Calculated properties

TASK predicts that a near-interface Si dangling bond with two Si and one O back-bonds at SiO2 on Si-strained Si0.75Ge0.25(001) (0.8 Å deep in Si0.75Ge0.25, measured from interface 2) (remark: one site in one model; the same calculation in HSE06 failed its lab check on Si and SiC) has an E(+1/0) − E_V, with E_V of Si0.75Ge0.25 of 0.11 eV.